Computed values

Formula  Space group  Theory  Remark  Mixing energy relative to InTe and InS in the I4/mcm structure [meV/atom]
orthorhombic In2TeS  Ima2  r2SCAN-L  doubtful: the cell and its end members may not have kept one structure  24.71
orthorhombic In4TeS3  Fmm2  r²SCAN  doubtful: the cell and its end members may not have kept one structure  24.50